HSE06 on r2SCAN geometries predicts that an O atom (bonded to 1 In, 1 Ga and 2 Zn; 3.74 Å from the defect) at an O vacancy (charge +2; the missing O was bonded to 2 In and 2 Zn; nearest metals In at 2.4 Å, Zn at 2.4 Å, Zn at 2.5 Å, In at 2.7 Å and Ga at 3.4 Å) in amorphous InGaZnO4 of low density (5.24 g/cm³) (remark: such values missed their lab check; a learned potential made the glass) has a quadrupole coupling C_Q of ¹⁷O of 3.27 MHz.